DFT results

Within r2SCAN+rVV10, a coherent epitaxial Ag layer on clean c-TaN(100) (1 ML film) (remark: depends on the slab's thickness, as the crystal is unstable; includes a change of the substrate itself; a soft, vacancy-free slab, unlike the real crystal) is found to have a shortest distance from the first layer to substrate N of 2.61 Å and a Bader charge per atom of the first layer of -0.22 e.